Calculated properties

When an unsupported (011) nanosheet comprising 8 cationic layers of orthorhombic Pca21-HfO₂ (polarized along c, with F⁻ adsorbates on the positive surface and fluorine substituted for oxygen on the negative, each at a coverage of 1 per 37 Å²) is calculated with LDA on r²SCAN+rVV10 geometries (remark: not checked against measurements; rough, as the bare film leaves this phase), the energy of reaction of HF with the clean slab to give surface charges and H₂O, per charge pair (negative if downhill) is -2.208 eV.